Q: What does r²SCAN+SOC give for WNi4 (R-3m)?
A: The net moment is 0.5 μB/atom.

Q: What does DFT (PBEsol) give for cubic NaMgBi (F4̄3m)?
A: The shear modulus (Hill average) is 17.31 GPa, the Young's modulus (Hill average) is 43.46 GPa, the elastic constant C11 is 52.68 GPa, the elastic constant C12 is 18.06 GPa, the elastic constant C44 is 17.31 GPa and the Poisson's ratio (Hill average) is 0.255.

Task: estimate the HSE06 hybrid DFT result for VPdSi (P63mc) (on the lattice of VCoSi).
Answer: calculated band gap 0.0 eV

Task: estimate the HSE06 hybrid DFT result for cubic MgZrIrNi (F4̄3m).
Answer: volume 16 Å³/atom

Q: What does LAK give for Ti2MoPd (P4/mmm)?
A: The volume is 16 Å³/atom.

Task: estimate the DFT (PBEsol) result for tetragonal Ni₃Ge (I4/mmm).
Answer: resistivity times mean free path, ρλ (in the basal plane) 11.77 10⁻¹⁶ Ω m² and resistivity times mean free path, ρλ (along c) 5.536 10⁻¹⁶ Ω m²

Q: What does HSE12 give for YGa3N4 (I-42m) (on the lattice of InGa3N4)?
A: The calculated smallest direct gap is 3.909 eV.

Task: estimate the PET-MAD-S 1.6 (machine-learned potential) result for rhombohedral Ga₇P₂Bi₃Sb₂ (R3m).
Answer: shear modulus (Hill average) 30.46 GPa, Young's modulus (Hill average) 76.04 GPa, elastic constant C11 92.34 GPa, elastic constant C12 30.28 GPa, elastic constant C13 25.27 GPa and elastic constant C33 106.8 GPa